When Sr4MnPdO6 (space group C2/m) is calculated with r2SCAN meta-GGA (remark: doubtful: the cell and its end members may not have kept one structure), the energy of mixing from Sr2MnO3 and Sr2PdO3 in the Immm structure is -12.77 meV/atom.